orthorhombic GaCuLa (Pnma) was studied in DFT-PBEsol, where its net spin moment equals 0.00 μB/atom.

GaInAs2 on Ga3InAs4 at −1% strain, cation first, with Si–Si pairs was studied in DFT-PBEsol, where its magnitude of the barrier strain equals 2.80 %.